{"compound": "AlCoIrTi", "space_group": "F-43m, #216", "method": "r²SCAN", "density of states within about 0.2 eV of the Fermi level [states/eV per atom]": 0.270, "mean Fermi velocity [10⁵ m/s]": 4.583, "spin polarisation near the Fermi level [%]": 99.89, "largest spin moment on one atom [μB]": 1.292}